{"formula": "Zr4N3", "sg": "I4/mmm, no. 139", "case": "neutral interstitial C, N-rich environment, 35 atoms per supercell", "xc": "MACE-MPA-0 (machine-learned potential)", "E_f [eV]": -1.71}
{"formula": "La6In2NO", "sg": "Fm-3m, no. 225", "case": "neutral O vacancy defect, supercell size: 40 atoms, reference: pure elements", "xc": "DFT-PBEsol", "E_f [eV]": 6.72}
{"formula": "Sr3VSi2O8", "sg": "P-3m1, no. 164", "case": "neutral vanadium-on-Si antisite, supercell size: 42 atoms, reference: pure elements", "xc": "DFT-r2SCAN", "remark": "doubtful: the run may have ended in a false, metastable or unconverged electronic or spin state", "E_f [eV]": 2.09}
{"formula": "Pb7S3SeTe3", "sg": "Cm", "case": "neutral Pb-on-S antisite (site 3 of 3), 42-atom cell, from the pure elements", "xc": "MACE-MPA-0 (machine-learned potential)", "E_f [eV]": 2.15}
{"formula": "Y5Hf3N8", "sg": "R-3m, no. 166", "case": "neutral interstitial Hf, supercell size: 32 atoms, reference: pure elements", "xc": "WC", "remark": "doubtful: it includes the strain energy of another functional's geometry", "E_f [eV]": 10.91}
{"formula": "ScPdGa4", "sg": "P21/m", "case": "neutral Pd-on-Ga antisite (6-fold site), 24-atom cell, from the pure elements", "xc": "DFT-r2SCAN", "E_f [eV]": -1.01}
{"formula": "FrZnAs", "sg": "P63/mmc, no. 194", "case": "neutral interstitial Li, supercell size: 24 atoms, reference: pure elements", "xc": "DFT-r2SCAN", "E_f [eV]": 1.58}
{"formula": "Ca3Au2Ga7", "sg": "C2/m", "case": "neutral H interstitial, 36-atom cell, from the pure elements", "xc": "PET-OMat-S (machine-learned potential)", "E_f [eV]": 0.36}
{"formula": "Zr3NbC2N2", "sg": "P-6m2, no. 187", "case": "neutral Zr vacancy defect (next to 3 C and 3 N), supercell size: 32 atoms, reference: pure elements", "xc": "BLYP", "remark": "doubtful: it includes the strain energy of another functional's geometry", "E_f [eV]": 4.36}
{"formula": "MgIn5Se8", "sg": "I-4m2", "case": "neutral Se interstitial, 28-atom cell, from the pure elements", "xc": "DFT-r2SCAN", "E_f [eV]": 1.08}
{"formula": "Ag4Cu3", "sg": "R-3m, no. 166", "case": "neutral Ag vacancy defect (next to 9 Ag and 3 Cu), Ag-rich environment, 28 atoms per supercell", "xc": "rev-vdW-DF2", "remark": "doubtful: it includes the strain energy of another functional's geometry", "E_f [eV]": 0.81}
{"formula": "Nb2WCrC2", "sg": "P4mm", "case": "neutral C vacancy (next to 1 Cr and 5 Nb), 24-atom cell, from the pure elements", "xc": "DFT-PBEsol", "E_f [eV]": 1.26}
{"formula": "GaAl6P3As4", "sg": "Imm2, no. 44", "case": "neutral Ga-on-As antisite (site 4 of 4), supercell size: 28 atoms, reference: pure elements", "xc": "DFT-PBEsol", "E_f [eV]": 2.86}
{"formula": "TiCo2Pt", "sg": "P4/mmm, no. 123", "case": "neutral Co-on-Pt antisite, supercell size: 32 atoms, reference: pure elements", "xc": "DFT-PBEsol", "remark": "doubtful: the cells may be in different spin or electronic states, so their differences needn't come from the stated change", "E_f [eV]": 1.35}
{"formula": "La2Ir2Pt2P3", "sg": "I-4m2, no. 119", "case": "neutral Pt vacancy defect, supercell size: 36 atoms, reference: pure elements", "xc": "DFT-r2SCAN", "E_f [eV]": 1.73}
{"formula": "FeCo3Si4", "sg": "R3", "case": "neutral Co-on-Si antisite (next to 5 Co, 2 Fe and 6 Si), 32-atom cell, from the pure elements", "xc": "MACE-MPA-0 (machine-learned potential)", "E_f [eV]": 1.78}
{"formula": "In5AlAs6", "sg": "Pm", "case": "neutral As interstitial, 24-atom cell, from the pure elements", "xc": "DFT-HSE06", "remark": "doubtful: it includes the strain energy of another functional's geometry", "E_f [eV]": 3.13}
{"formula": "La4Sb3O4", "sg": "C2", "case": "neutral La vacancy (site 3 of 3), 33-atom cell, from the pure elements", "xc": "MS-PBEl", "remark": "doubtful: it includes the strain energy of another functional's geometry", "E_f [eV]": 6.11}
{"formula": "ZrCu5Al7", "sg": "C2, no. 5", "case": "neutral Al-on-Cu antisite (next to 6 Al and 4 Cu), supercell size: 26 atoms, reference: pure elements", "xc": "rMS-RPBEl", "remark": "doubtful: it includes the strain energy of another functional's geometry", "E_f [eV]": 0.78}
{"formula": "TiRuNiAl", "sg": "F-43m, no. 216", "case": "neutral Al-on-Ni antisite, supercell size: 32 atoms, reference: pure elements", "xc": "DFT-HSE06", "remark": "doubtful: it includes the strain energy of another functional's geometry", "E_f [eV]": 0.62}
{"formula": "Ti2Ir", "sg": "I4/mmm, no. 139", "case": "neutral Ir vacancy defect, Ir-rich environment, 27 atoms per supercell", "xc": "PET-MAD-S 1.6 (machine-learned potential)", "E_f [eV]": 2.66}
{"formula": "Mg3Y3PtCuAl", "sg": "P3", "case": "neutral Pt-on-Mg antisite, 27-atom cell, from the pure elements", "xc": "SevenNet-l3i5 (machine-learned potential)", "remark": "doubtful: it relaxed to a cell whose proportions differ from the given one's by over 8%", "E_f [eV]": -1.41}
{"formula": "HfPd3Ga2", "sg": "P-3m1, no. 164", "case": "neutral Ga vacancy defect (next to 3 Ga, 3 Hf and 8 Pd), supercell size: 36 atoms, reference: pure elements", "xc": "rMS-RPBEl", "remark": "doubtful: it includes the strain energy of another functional's geometry", "E_f [eV]": 1.43}
{"formula": "Ti2Sn2SSe7", "sg": "P3m1, no. 156", "case": "neutral S-on-Se antisite (site 7 of 7), supercell size: 36 atoms, reference: pure elements", "xc": "vdW-DF2", "remark": "doubtful: it includes the strain energy of another functional's geometry", "E_f [eV]": -0.53}